First-principles data

Q: What does WC give for CdHgZn2Se4 [I-4] (remark: doubtful: it includes the strain energy of another functional's geometry)?
A: The enthalpy of mixing ΔH_mix from the I-42d end members CdZnSe2 and HgZnSe2 is 0.240 meV per atom.